Relaxed structures from a DFT study of N on Se's site in MgZn3Se4 (P-43m)

They can include metastable forms and reference structures, such as a clean host or a free molecule. Learned potentials proposed many of the starting structures, and made any amorphous part.

A periodic cell (6 Mg, 1 N, 23 Se and 18 Zn atoms, atomic moments summing to 0.7 μB), relaxed in r2SCAN:
48
Lattice="-5.7376 -5.7376 5.7376 -5.7376 5.7376 5.7376 -5.7376 0 -11.4751" pbc="T T T"
Se -7.155 -1.392 -10.045
Zn -8.592 -0.067 -8.549
Se -7.161 1.49 -7.273
Se -9.999 -1.548 -7.149
Zn -8.586 2.89 -5.794
Mg -5.786 -0.039 -5.744
Mg -11.212 -5.465 -5.487
Zn -8.892 -3.164 -5.456
N -10.028 -4.283 -4.296
Se -12.884 -1.538 -4.26
Se -7.293 -1.541 -4.304
Se -10.024 1.496 -4.293
Zn -11.183 -3.166 -3.162
Zn -14.294 -0.048 -2.873
Zn -8.632 -0.01 -2.91
Zn -11.518 2.894 -2.857
Zn -2.856 0.013 -2.838
Se -7.278 -4.285 -1.553
Se -10.03 -1.543 -1.567
Se -10.013 4.362 -1.564
Se -4.287 -1.469 -1.476
Se -7.235 1.482 -1.488
Se -15.773 -1.389 -1.426
Se -13.015 1.5 -1.435
Mg -11.49 -0.046 -0.072
Zn -8.64 2.94 -0.062
Zn -8.629 -2.886 -0.036
Mg -5.751 0.016 0.002
Se -7.217 -1.491 1.45
Se -10.021 1.479 1.4
Se -10.04 -4.274 1.47
Se -13.025 -1.39 1.46
Se -4.274 1.466 1.511
Se -7.216 4.292 1.453
Zn -14.631 0.303 2.559
Zn -11.529 -2.83 2.83
Zn -8.622 0.002 2.836
Zn -11.497 2.861 2.84
Zn -5.737 -2.886 2.881
Zn -5.74 2.917 2.89
Se -7.215 1.475 4.245
Se -7.148 -4.298 4.326
Se -10.012 -1.475 4.254
Zn -8.592 -2.885 5.736
Mg -11.504 0.019 5.686
Mg -5.753 -0.017 5.715
Zn -8.57 2.903 5.737
Se -9.988 1.466 7.181

A periodic cell (6 Mg, 1 N, 23 Se and 18 Zn atoms, charge +2, net moment 1 μB), relaxed in HSE06 with forces of up to 0.40 eV/Å left:
48
Lattice="-5.7376 -5.7376 5.7376 -5.7376 5.7376 5.7376 -5.7376 0 -11.4751" pbc="T T T"
Se -10.057 -1.636 -7.075
Se -7.333 1.435 -7.149
Zn -8.673 -3.261 -5.744
Mg -5.782 -0.088 -5.734
Mg -11.478 -0.047 -5.706
Zn -8.462 2.816 -5.455
Mg -11.603 -5.281 -5.274
Se -7.335 -1.619 -4.376
Se -4.272 1.366 -4.275
Se -10.04 1.468 -4.266
Zn -8.58 -0.041 -2.96
Zn -5.793 -2.877 -2.916
Zn -14.266 0.328 -2.932
Zn -11.397 3.008 -2.914
Zn -2.892 -0.037 -2.811
Zn -5.654 2.752 -2.812
Zn -11.912 -2.489 -2.444
Se -7.322 -4.322 -1.649
Se -9.954 4.445 -1.609
Se -9.956 -1.533 -1.521
Se -4.335 -1.481 -1.488
Se -7.241 1.429 -1.499
Se -12.719 1.531 -1.516
Se -15.17 -0.629 -0.647
Zn -8.629 2.948 -0.134
Zn -8.614 -3.002 -0.023
Mg -11.292 0.028 -0.022
Mg -5.799 -0.046 -0.012
N -15.228 0.683 0.667
Se -7.28 -1.511 1.441
Se -9.947 1.555 1.445
Se -7.235 4.334 1.413
Se -12.692 -1.482 1.489
Se -1.495 -1.393 1.485
Se -4.319 1.409 1.524
Zn -14.383 0.023 2.459
Zn -6.18 2.523 2.535
Zn -8.661 -0.03 2.841
Zn -5.826 -2.844 2.887
Zn -3.011 -0.131 2.97
Se -7.223 -4.269 4.347
Se -10.032 -1.473 4.285
Se -7.268 1.415 4.342
Mg -11.536 0.053 5.629
Zn -8.715 -2.888 5.746
Zn -8.659 2.934 5.723
Se -7.355 -1.423 7.25
Se -10.092 1.529 7.173

A periodic cell (6 Mg, 1 N, 23 Se and 18 Zn atoms, charge +1), relaxed in HSE06:
48
Lattice="-5.7376 -5.7376 5.7376 -5.7376 5.7376 5.7376 -5.7376 0 -11.4751" pbc="T T T"
Se -10.047 -1.641 -7.054
Se -7.322 1.44 -7.148
Mg -5.774 -0.094 -5.754
Zn -8.673 -3.351 -5.716
Mg -11.453 -0.032 -5.693
Zn -8.467 2.957 -5.546
Mg -11.583 -5.349 -5.346
Se -7.324 -1.619 -4.386
Se -4.271 1.366 -4.282
Se -9.993 1.515 -4.31
Zn -8.581 -0.026 -2.994
Zn -5.796 -2.873 -2.914
Zn -11.376 3.018 -2.929
Zn -2.891 -0.028 -2.806
Zn -14.28 0.25 -2.806
Zn -5.65 2.752 -2.803
Zn -11.891 -2.51 -2.472
Se -7.316 -4.329 -1.649
Se -9.926 4.46 -1.625
Se -9.95 -1.517 -1.53
Se -4.326 -1.489 -1.478
Se -7.236 1.419 -1.492
Se -12.696 1.551 -1.531
Se -15.325 -0.696 -0.707
Zn -8.643 2.951 -0.147
Zn -8.609 -2.997 -0.038
Mg -11.327 0.025 -0.029
Mg -5.79 -0.046 -0.002
N -15.314 0.709 0.695
Se -7.273 -1.515 1.449
Se -9.949 1.548 1.44
Se -7.243 4.329 1.416
Se -12.659 -1.49 1.513
Se -1.517 -1.394 1.495
Se -4.323 1.42 1.54
Zn -14.377 0.052 2.365
Zn -6.173 2.543 2.566
Zn -8.663 -0.031 2.845
Zn -5.808 -2.856 2.905
Zn -3.004 -0.135 2.992
Se -7.256 -4.251 4.345
Se -10.033 -1.466 4.301
Se -7.276 1.416 4.355
Mg -11.534 0.067 5.647
Zn -8.702 -2.871 5.768
Zn -8.671 2.918 5.77
Se -7.338 -1.408 7.249
Se -10.072 1.486 7.217

A periodic cell (6 Mg, 1 N, 23 Se and 18 Zn atoms, net moment 1 μB), relaxed in HSE06 with forces of up to 0.18 eV/Å left:
48
Lattice="-5.7376 -5.7376 5.7376 -5.7376 5.7376 5.7376 -5.7376 0 -11.4751" pbc="T T T"
Se -7.217 1.434 -7.185
Zn -8.306 -2.597 -6.081
Zn -8.595 2.91 -5.763
Mg -5.739 0.002 -5.694
Mg -11.292 -5.545 -5.487
Se -10.008 1.468 -4.298
Se -12.873 -1.576 -4.236
Se -7.238 -1.499 -4.246
N -10.333 -4.588 -3.956
Zn -11.319 -3.213 -2.997
Zn -11.464 2.883 -2.905
Zn -8.686 -0.01 -2.848
Zn -2.866 0.003 -2.84
Se -7.293 -4.304 -1.531
Se -10.067 -1.559 -1.536
Se -4.294 -1.481 -1.474
Se -12.916 1.397 -1.525
Se -7.234 1.454 -1.486
Se -10.043 4.284 -1.468
Se -15.792 -1.393 -1.401
Zn -8.62 -2.867 -0.029
Mg -11.478 -0.085 -0.004
Mg -5.753 0.002 -0.001
Zn -8.615 2.88 -0.02
Se -1.451 -1.429 1.447
Se -10.011 1.439 1.434
Se -10.017 -4.246 1.494
Se -7.203 -1.495 1.46
Se -13.046 -1.391 1.496
Se -4.293 1.489 1.463
Se -7.219 4.277 1.471
Zn -14.652 0.196 2.735
Zn -5.768 -2.958 2.838
Zn -11.542 -2.828 2.847
Zn -2.881 0.016 2.844
Zn -8.612 -0.019 2.861
Zn -11.476 2.795 2.877
Zn -5.74 2.904 2.901
Se -4.329 -1.469 4.239
Se -7.157 -4.324 4.335
Se -10.024 -1.477 4.265
Se -7.208 1.458 4.266
Zn -8.589 -2.868 5.724
Mg -11.523 -0.001 5.692
Zn -8.592 2.884 5.728
Mg -5.779 -0.017 5.777
Se -9.999 1.43 7.166
Zn -8.621 -0.097 8.555

A periodic cell (6 Mg, 1 N, 23 Se and 18 Zn atoms, net moment 1 μB), relaxed in HSE06:
48
Lattice="-5.7376 -5.7376 5.7376 -5.7376 5.7376 5.7376 -5.7376 0 -11.4751" pbc="T T T"
Se -7.128 -1.388 -10.067
Zn -8.551 -0.054 -8.556
Se -7.164 1.472 -7.224
Se -9.916 -1.621 -7.129
Zn -8.549 2.935 -5.798
Mg -5.772 -0.048 -5.745
Mg -11.217 -5.438 -5.469
Zn -9.128 -2.917 -5.126
Se -7.257 -1.552 -4.286
Se -12.849 -1.545 -4.271
Se -9.945 1.444 -4.339
N -10.099 -4.29 -4.223
Zn -11.262 -3.194 -3.053
Zn -11.366 2.947 -2.989
Zn -8.589 -0.01 -2.851
Zn -5.758 -2.891 -2.83
Zn -2.864 0.017 -2.843
Se -12.731 1.284 -1.743
Se -7.295 -4.284 -1.519
Se -10.043 -1.521 -1.544
Se -4.281 -1.459 -1.457
Se -7.2 1.478 -1.468
Se -9.983 4.35 -1.536
Se -15.779 -1.367 -1.401
Zn -8.623 -2.867 -0.003
Mg -11.423 -0.073 0.044
Mg -5.735 0.017 0.034
Zn -8.612 2.923 -0.042
Se -10.045 -4.271 1.475
Se -7.197 -1.49 1.486
Se -13.036 -1.362 1.49
Se -10.001 1.497 1.455
Se -4.254 1.454 1.531
Se -7.206 4.292 1.467
Zn -14.648 0.332 2.626
Zn -11.53 -2.815 2.836
Zn -5.739 -2.914 2.901
Zn -8.602 0.006 2.863
Zn -5.718 2.92 2.9
Se -7.158 -4.307 4.339
Se -10.012 -1.47 4.263
Se -7.184 1.472 4.265
Zn -8.603 -2.886 5.737
Mg -11.517 0.018 5.685
Mg -5.712 -0.041 5.688
Zn -8.561 2.904 5.731
Se -10.003 1.469 7.157
Zn -8.66 -0.108 8.492

A periodic cell (6 Mg, 1 N, 23 Se and 18 Zn atoms, charge +3, net moment 2 μB), relaxed in HSE06:
48
Lattice="-5.7376 -5.7376 5.7376 -5.7376 5.7376 5.7376 -5.7376 0 -11.4751" pbc="T T T"
Se -5.093 -0.444 -8.125
Se -7.322 1.474 -7.189
Zn -8.222 -2.497 -6.15
Mg -11.465 -0.055 -5.718
Zn -8.67 2.979 -5.7
Mg -11.307 -5.606 -5.435
Mg -5.978 0.38 -5.371
Se -7.171 -1.513 -4.251
Se -9.963 1.446 -4.273
Se -12.809 -1.595 -4.214
N -10.369 -4.931 -3.561
Zn -11.843 2.507 -3.287
Zn -11.368 -3.117 -2.896
Zn -8.635 -0.047 -2.817
Zn -2.779 0.004 -2.747
Se -7.157 -4.243 -1.496
Se -9.972 -1.621 -1.537
Se -4.247 -1.461 -1.468
Se -12.9 1.378 -1.464
Se -7.184 1.465 -1.509
Se -15.768 -1.362 -1.362
Mg -11.364 -0.117 -0.054
Zn -8.527 -2.845 0.015
Mg -5.696 0.002 0.009
Zn -8.219 2.536 0.366
Se -1.574 -1.446 1.4
Se -7.128 -1.493 1.477
Se -12.935 -1.426 1.485
Se -9.98 1.379 1.469
Se -4.295 1.54 1.476
Se -7.155 4.315 1.518
Se -9.889 -4.217 1.553
Zn -14.106 0.411 2.509
Zn -5.733 -2.993 2.837
Zn -3.02 0.009 2.836
Zn -11.386 -2.8 2.939
Zn -8.523 -0.062 2.9
Zn -11.349 2.846 2.875
Zn -5.704 2.919 2.961
Se -4.314 -1.508 4.237
Se -9.922 -1.47 4.319
Se -7.151 1.445 4.287
Se -7.072 -4.317 4.402
Zn -8.68 2.761 5.646
Mg -11.439 -0.03 5.706
Zn -8.533 -2.891 5.761
Se -9.956 1.39 7.204
Zn -8.587 -0.137 8.571

A periodic cell (6 Mg, 1 N, 23 Se and 18 Zn atoms, charge +3, net moment 2 μB), relaxed in DD-RSH-CAM with forces of up to 0.11 eV/Å left:
48
Lattice="-5.7376 -5.7376 5.7376 -5.7376 5.7376 5.7376 -5.7376 0 -11.4751" pbc="T T T"
Se -5.059 -0.437 -8.145
Se -7.314 1.463 -7.182
Zn -8.226 -2.503 -6.149
Mg -11.464 -0.054 -5.72
Zn -8.671 2.975 -5.716
Mg -11.312 -5.602 -5.428
Mg -5.986 0.381 -5.364
Se -7.163 -1.514 -4.254
Se -9.964 1.436 -4.283
Se -12.8 -1.587 -4.218
N -10.368 -4.942 -3.579
Zn -11.851 2.488 -3.285
Zn -11.374 -3.12 -2.897
Zn -8.634 -0.053 -2.819
Zn -2.78 0.008 -2.741
Se -7.152 -4.256 -1.487
Se -9.976 -1.624 -1.535
Se -4.256 -1.45 -1.457
Se -7.177 1.455 -1.509
Se -12.895 1.36 -1.445
Se -15.786 -1.346 -1.349
Mg -11.358 -0.129 -0.054
Zn -8.526 -2.849 0.018
Mg -5.698 0.006 0.012
Zn -8.23 2.546 0.351
Se -1.56 -1.437 1.411
Se -9.896 -4.225 1.549
Se -7.123 -1.485 1.471
Se -12.929 -1.427 1.471
Se -9.99 1.373 1.456
Se -4.307 1.539 1.472
Se -7.158 4.328 1.506
Zn -14.092 0.424 2.489
Zn -5.736 -2.996 2.836
Zn -3.022 0.012 2.841
Zn -11.388 -2.796 2.939
Zn -8.523 -0.056 2.898
Zn -11.345 2.843 2.883
Zn -5.712 2.928 2.961
Se -4.326 -1.506 4.246
Se -9.93 -1.459 4.323
Se -7.146 1.442 4.297
Se -7.066 -4.321 4.417
Mg -11.435 -0.028 5.711
Zn -8.673 2.777 5.654
Zn -8.539 -2.886 5.762
Se -9.957 1.385 7.2
Zn -8.59 -0.141 8.578

A periodic cell (6 Mg, 1 N, 23 Se and 18 Zn atoms, charge +2, net moment 1 μB), relaxed in DD-RSH-CAM with forces of up to 0.14 eV/Å left:
48
Lattice="-5.7376 -5.7376 5.7376 -5.7376 5.7376 5.7376 -5.7376 0 -11.4751" pbc="T T T"
Se -10.066 -1.637 -7.069
Se -7.321 1.424 -7.15
Zn -8.68 -3.257 -5.754
Mg -11.481 -0.053 -5.706
Mg -5.78 -0.091 -5.737
Zn -8.462 2.8 -5.452
Mg -11.629 -5.287 -5.272
Se -7.332 -1.612 -4.391
Se -4.284 1.361 -4.282
Se -10.049 1.454 -4.271
Zn -8.578 -0.044 -2.956
Zn -5.789 -2.869 -2.923
Zn -11.398 3.001 -2.91
Zn -2.892 -0.039 -2.815
Zn -5.649 2.762 -2.81
Zn -11.906 -2.484 -2.44
Se -9.962 4.452 -1.613
Se -9.956 -1.523 -1.507
Se -4.342 -1.474 -1.481
Se -7.237 1.434 -1.492
Se -12.717 1.517 -1.511
Se -15.191 -0.615 -0.631
Zn -8.624 2.966 -0.133
Zn -8.613 -3.005 -0.022
Mg -11.286 0.031 -0.018
Mg -5.803 -0.045 -0.015
N -15.252 0.67 0.656
Se -7.274 -1.502 1.436
Se -9.943 1.556 1.437
Se -7.213 4.344 1.415
Se -12.685 -1.48 1.474
Se -1.495 -1.394 1.486
Se -4.324 1.394 1.514
Zn -14.38 0.014 2.465
Zn -6.156 2.541 2.553
Zn -8.658 -0.024 2.848
Zn -5.834 -2.848 2.885
Zn -3.012 -0.134 2.976
Se -13.046 1.413 4.088
Se -10.032 -1.464 4.296
Se -7.224 -4.278 4.352
Se -7.253 1.416 4.352
Mg -11.533 0.054 5.624
Zn -8.659 2.935 5.722
Zn -8.718 -2.893 5.751
Se -7.347 -1.426 7.242
Se -10.104 1.527 7.163
Zn -8.532 0.331 8.528

A periodic cell (6 Mg, 1 N, 23 Se and 18 Zn atoms, charge +1), relaxed in DD-RSH-CAM:
48
Lattice="-5.7376 -5.7376 5.7376 -5.7376 5.7376 5.7376 -5.7376 0 -11.4751" pbc="T T T"
Se -7.312 1.428 -7.149
Se -10.056 -1.639 -7.04
Mg -5.777 -0.096 -5.755
Zn -8.68 -3.353 -5.718
Mg -11.455 -0.034 -5.692
Zn -8.475 2.955 -5.554
Mg -11.585 -5.35 -5.346
Se -7.321 -1.617 -4.399
Se -4.28 1.355 -4.291
Se -10.004 1.503 -4.318
Zn -8.577 -0.026 -2.996
Zn -5.795 -2.872 -2.915
Zn -11.377 3.018 -2.93
Zn -2.888 -0.026 -2.804
Zn -14.288 0.243 -2.809
Zn -5.651 2.753 -2.803
Zn -11.881 -2.515 -2.476
Se -9.936 4.477 -1.622
Se -9.945 -1.508 -1.522
Se -4.332 -1.484 -1.47
Se -7.23 1.411 -1.48
Se -12.691 1.54 -1.524
Se -15.333 -0.684 -0.696
Zn -8.641 2.961 -0.151
Zn -8.608 -2.999 -0.037
Mg -11.32 0.027 -0.029
Mg -5.789 -0.048 -0.002
N -15.33 0.707 0.693
Se -7.267 -1.506 1.443
Se -9.947 1.546 1.432
Se -7.232 4.34 1.411
Se -12.653 -1.482 1.501
Se -1.511 -1.384 1.49
Se -4.326 1.407 1.534
Zn -14.383 0.052 2.363
Zn -6.158 2.558 2.582
Zn -5.81 -2.857 2.904
Zn -8.663 -0.029 2.85
Zn -3.007 -0.139 2.997
Se -13.05 1.399 4.091
Se -10.042 -1.458 4.311
Se -7.248 -4.257 4.355
Se -7.264 1.41 4.365
Mg -11.537 0.068 5.645
Zn -8.705 -2.872 5.771
Zn -8.667 2.917 5.771
Se -7.327 -1.407 7.239
Se -10.083 1.479 7.205

A periodic cell (6 Mg, 1 N, 23 Se and 18 Zn atoms, net moment 1 μB), relaxed in DD-RSH-CAM with forces of up to 0.20 eV/Å left:
48
Lattice="-5.7376 -5.7376 5.7376 -5.7376 5.7376 5.7376 -5.7376 0 -11.4751" pbc="T T T"
Se -7.206 1.427 -7.18
Zn -8.315 -2.607 -6.07
Zn -8.594 2.908 -5.765
Mg -5.739 0.002 -5.691
Mg -11.291 -5.545 -5.487
Se -10.013 1.46 -4.308
Se -12.865 -1.569 -4.243
Se -7.23 -1.491 -4.246
N -10.334 -4.59 -3.971
Zn -11.318 -3.209 -3.006
Zn -11.463 2.88 -2.904
Zn -8.686 -0.01 -2.846
Zn -2.863 0.005 -2.837
Se -7.288 -4.313 -1.525
Se -10.078 -1.557 -1.532
Se -4.302 -1.474 -1.467
Se -12.913 1.386 -1.516
Se -7.226 1.447 -1.478
Se -10.05 4.295 -1.464
Se -15.799 -1.382 -1.39
Zn -8.621 -2.867 -0.028
Mg -11.478 -0.087 -0.007
Mg -5.752 0.002 -0.001
Zn -8.616 2.883 -0.022
Se -1.443 -1.419 1.443
Se -10.018 1.43 1.424
Se -10.024 -4.253 1.49
Se -7.195 -1.487 1.454
Se -13.039 -1.383 1.488
Se -4.303 1.485 1.456
Se -7.212 4.284 1.464
Zn -14.648 0.196 2.726
Zn -5.768 -2.96 2.837
Zn -11.544 -2.827 2.848
Zn -2.885 0.018 2.846
Zn -8.612 -0.018 2.861
Zn -11.475 2.793 2.878
Zn -5.74 2.908 2.905
Se -4.339 -1.467 4.249
Se -7.145 -4.333 4.346
Se -10.032 -1.47 4.272
Se -7.201 1.449 4.274
Zn -8.589 -2.868 5.723
Mg -11.525 -0.002 5.691
Zn -8.59 2.887 5.729
Mg -5.778 -0.018 5.776
Se -10.005 1.422 7.156
Zn -8.621 -0.098 8.554

A periodic cell (6 Mg, 1 N, 23 Se and 18 Zn atoms, net moment 1 μB), relaxed in DD-RSH-CAM with forces of up to 0.11 eV/Å left:
48
Lattice="-5.7376 -5.7376 5.7376 -5.7376 5.7376 5.7376 -5.7376 0 -11.4751" pbc="T T T"
Se -7.121 -1.375 -10.078
Zn -8.553 -0.052 -8.557
Se -7.16 1.465 -7.213
Se -9.919 -1.616 -7.128
Zn -8.553 2.934 -5.794
Mg -5.774 -0.048 -5.744
Mg -11.215 -5.434 -5.465
Zn -9.127 -2.923 -5.135
Se -7.248 -1.555 -4.301
Se -12.835 -1.535 -4.271
Se -9.956 1.432 -4.345
N -10.103 -4.296 -4.229
Zn -11.266 -3.201 -3.054
Zn -11.359 2.96 -2.995
Zn -8.584 -0.013 -2.853
Zn -5.758 -2.891 -2.828
Zn -2.862 0.02 -2.84
Se -12.72 1.274 -1.737
Se -7.292 -4.295 -1.514
Se -10.058 -1.515 -1.544
Se -7.191 1.47 -1.46
Se -9.986 4.362 -1.525
Se -4.288 -1.45 -1.45
Se -15.79 -1.355 -1.385
Zn -8.626 -2.866 -0.005
Mg -5.734 0.017 0.036
Zn -8.609 2.925 -0.043
Mg -11.419 -0.079 0.052
Se -10.007 1.492 1.446
Se -10.054 -4.28 1.469
Se -7.19 -1.484 1.477
Se -13.033 -1.353 1.488
Se -4.261 1.449 1.526
Se -7.197 4.3 1.462
Zn -14.651 0.332 2.623
Zn -11.531 -2.814 2.836
Zn -5.74 -2.915 2.901
Zn -8.602 0.006 2.862
Zn -5.717 2.923 2.904
Se -10.018 -1.464 4.272
Se -7.175 1.463 4.273
Se -7.149 -4.316 4.351
Zn -8.6 -2.884 5.741
Mg -11.518 0.017 5.683
Mg -5.709 -0.044 5.683
Zn -8.558 2.907 5.73
Se -10.013 1.466 7.145
Zn -8.672 -0.113 8.488

A periodic cell (6 Mg, 1 N, 23 Se and 18 Zn atoms, charge +3), relaxed in DD-RSH-CAM with forces of up to 0.12 eV/Å left:
48
Lattice="-5.7376 -5.7376 5.7376 -5.7376 5.7376 5.7376 -5.7376 0 -11.4751" pbc="T T T"
Se -7.225 -1.445 -9.903
Zn -8.701 -0.025 -8.509
Se -7.229 1.506 -7.257
Se -9.99 -1.513 -7.031
Mg -5.663 0.101 -5.91
Zn -8.684 2.866 -5.762
Zn -8.79 -2.943 -5.404
Se -7.037 -1.428 -4.461
Se -10.063 1.447 -4.246
Se -4.412 1.479 -4.186
N -9.748 -3.785 -3.768
Zn -11.701 -3.363 -3.398
Zn -8.286 0.19 -3.215
Zn -5.553 -2.669 -2.974
Zn -14.331 -0.005 -2.838
Zn -2.945 0.049 -2.793
Zn -11.508 2.856 -2.781
Zn -5.867 2.975 -2.805
Se -9.248 -2.788 -2.26
Se -7.319 -3.964 -1.594
Se -9.982 4.364 -1.579
Se -4.24 -1.438 -1.37
Se -13.075 1.525 -1.385
Se -7.244 1.453 -1.446
Zn -8.63 2.952 -0.075
Mg -5.735 0.034 -0.004
Mg -11.718 0.251 0.213
Zn -8.302 -3.146 0.616
Se -9.958 1.489 1.426
Se -13.077 -1.392 1.455
Se -4.31 1.458 1.494
Se -7.31 4.318 1.496
Se -7.124 -1.361 1.59
Zn -14.71 0.136 2.538
Zn -5.791 2.858 2.839
Zn -8.613 0.077 2.945
Zn -5.663 -2.828 2.982
Se -4.301 4.276 4.247
Se -7.262 -4.173 4.3
Se -10.086 -1.391 4.263
Se -7.209 1.513 4.325
Mg -6.128 5.421 5.418
Mg -5.77 0.003 5.73
Zn -8.718 -2.816 5.774
Zn -8.603 2.86 5.82
Mg -11.394 -0.125 5.942
Se -7.199 -1.473 7.193
Se -10.036 1.483 7.25

A periodic cell (6 Mg, 1 N, 23 Se and 18 Zn atoms, charge -1), relaxed in HSE06:
48
Lattice="-5.7376 -5.7376 5.7376 -5.7376 5.7376 5.7376 -5.7376 0 -11.4751" pbc="T T T"
Se -7.14 -1.391 -10.032
Zn -8.576 -0.034 -8.544
Se -7.128 1.488 -7.257
Se -9.98 -1.534 -7.133
Zn -8.561 2.887 -5.779
Mg -5.784 -0.053 -5.745
Mg -11.466 -0.019 -5.737
Mg -11.202 -5.469 -5.467
Zn -8.887 -3.169 -5.444
N -10.028 -4.297 -4.303
Se -7.28 -1.534 -4.293
Se -10.007 1.486 -4.277
Se -12.859 -1.537 -4.248
Zn -11.158 -3.164 -3.162
Zn -5.772 -2.861 -2.878
Zn -14.279 -0.038 -2.859
Zn -8.617 -0.022 -2.882
Zn -2.846 0.025 -2.828
Zn -11.5 2.889 -2.837
Se -7.27 -4.286 -1.54
Se -10.026 -1.542 -1.544
Se -4.275 -1.464 -1.458
Se -7.212 1.48 -1.473
Se -9.991 4.352 -1.545
Se -15.761 -1.383 -1.403
Se -12.998 1.488 -1.418
Mg -11.493 -0.05 -0.072
Zn -8.617 -2.877 -0.034
Mg -5.736 0.021 0.019
Zn -8.627 2.924 -0.045
Se -10.026 1.474 1.415
Se -10.033 -4.276 1.476
Se -7.205 -1.481 1.466
Se -13.009 -1.39 1.471
Se -4.26 1.471 1.512
Se -7.199 4.292 1.467
Zn -14.63 0.308 2.573
Zn -11.522 -2.824 2.838
Zn -8.62 0.02 2.844
Zn -5.723 -2.868 2.906
Zn -5.712 2.919 2.911
Se -7.14 -4.302 4.343
Se -10.015 -1.461 4.273
Se -7.204 1.477 4.264
Zn -8.573 -2.857 5.747
Mg -11.503 0.043 5.705
Zn -8.572 2.905 5.764
Se -9.985 1.462 7.2

A periodic cell (6 Mg, 24 Se and 18 Zn atoms), relaxed in DD-RSH-CAM with forces of up to 0.19 eV/Å left:
48
Lattice="-5.7376 -5.7376 5.7376 -5.7376 5.7376 5.7376 -5.7376 0 -11.4751" pbc="T T T"
Se -7.214 1.456 -7.191
Zn -8.622 -2.881 -5.729
Mg -5.758 -0.006 -5.727
Zn -8.623 2.861 -5.73
Se -10.033 -4.286 -4.267
Se -7.218 -1.47 -4.268
Se -10.034 1.457 -4.266
Zn -11.491 -2.876 -2.861
Zn -5.753 -2.879 -2.868
Zn -8.622 -0.008 -2.862
Zn -2.887 -0.009 -2.865
Zn -11.506 2.857 -2.867
Zn -5.752 2.863 -2.862
Se -7.21 -4.285 -1.454
Se -10.032 -1.466 -1.45
Se -4.296 -1.469 -1.453
Se -12.953 1.449 -1.45
Se -7.214 1.455 -1.453
Se -10.032 4.268 -1.474
Zn -8.618 -2.877 0.006
Mg -11.495 -0.007 0.01
Mg -5.754 -0.004 0.006
Mg -0.018 -0.005 0.009
Zn -8.622 2.858 0.011
Se -10.032 -4.279 1.467
Se -12.952 -1.472 1.469
Se -7.207 -1.469 1.465
Se -1.48 -1.464 1.466
Se -10.028 1.446 1.469
Se -4.293 1.453 1.467
Se -7.208 4.269 1.469
Zn -5.75 -2.88 2.875
Zn -14.357 -0.008 2.874
Zn -8.616 -0.012 2.874
Zn -2.887 -0.008 2.88
Zn -5.753 2.858 2.878
Se -7.215 -4.288 4.282
Se -10.027 -1.468 4.285
Se -4.295 -1.469 4.289
Se -7.213 1.45 4.285
Se -4.298 4.27 4.287
Zn -8.619 -2.878 5.745
Mg -11.491 -0.008 5.743
Mg -5.753 -0.006 5.747
Zn -8.623 2.86 5.743
Se -7.214 -1.466 7.206
Se -10.031 1.449 7.203
Zn -8.623 -0.009 8.616

A periodic cell (6 Mg, 1 N, 23 Se and 18 Zn atoms, charge -1), relaxed in DD-RSH-CAM:
48
Lattice="-5.7376 -5.7376 5.7376 -5.7376 5.7376 5.7376 -5.7376 0 -11.4751" pbc="T T T"
Se -7.131 -1.38 -10.04
Zn -8.577 -0.035 -8.543
Se -7.12 1.486 -7.252
Se -9.985 -1.528 -7.125
Zn -8.561 2.888 -5.78
Mg -5.785 -0.052 -5.747
Mg -11.467 -0.021 -5.736
Mg -11.198 -5.464 -5.463
Zn -8.89 -3.172 -5.445
N -10.035 -4.303 -4.311
Se -12.851 -1.533 -4.252
Se -7.276 -1.53 -4.304
Se -10.013 1.482 -4.285
Zn -11.16 -3.168 -3.166
Zn -5.771 -2.863 -2.88
Zn -14.279 -0.038 -2.86
Zn -8.618 -0.023 -2.884
Zn -2.844 0.027 -2.826
Zn -11.501 2.89 -2.837
Se -7.267 -4.296 -1.537
Se -10.037 -1.539 -1.542
Se -4.282 -1.458 -1.452
Se -7.206 1.471 -1.467
Se -9.994 4.362 -1.54
Se -15.768 -1.373 -1.395
Se -12.993 1.485 -1.41
Mg -11.493 -0.051 -0.074
Zn -8.62 -2.879 -0.034
Mg -5.736 0.021 0.02
Zn -8.628 2.926 -0.047
Se -10.033 1.466 1.405
Se -10.041 -4.285 1.471
Se -7.199 -1.477 1.459
Se -13.004 -1.379 1.467
Se -4.268 1.463 1.506
Se -7.193 4.299 1.459
Zn -14.633 0.308 2.568
Zn -11.524 -2.822 2.837
Zn -8.62 0.02 2.842
Zn -5.721 -2.87 2.905
Zn -5.711 2.922 2.912
Se -10.02 -1.455 4.28
Se -7.197 1.469 4.27
Se -7.13 -4.308 4.354
Zn -8.574 -2.86 5.75
Mg -11.504 0.043 5.702
Zn -8.568 2.906 5.764
Se -9.991 1.455 7.192
